Simulation summary

crystal & system & method & remark & initial-state contribution to the O 1s binding energy shift from the average over O atoms in the defect-free film [eV] & initial-state O 1s core-level binding energy shift relative to the same atom in the defect-free structure [eV] \\
\hline
amorphous InGaZnO4 & O atom (bonded to 4 Zn; 3.01 Å from the defect) at an O vacancy (charge +2; the missing O was bonded to 3 In and 1 Zn; nearest metals In at 2.2 Å, In at 2.4 Å, Zn at 2.5 Å, In at 2.5 Å and Zn at 3.1 Å) & r²SCAN & not checked against measurements; a learned potential made the glass; without the cell's charged background, about 0.2 eV higher per unit of positive charge; with the core hole its sign may differ & 0.54 & 0.54 \\